Simulation summary

Within DFT-r2SCAN, BrLa (space group R-3m, rhombohedral) is found to have an epitaxial strain on h-BN(0001) (best simple symmetry-preserving lattice match) of 5 %.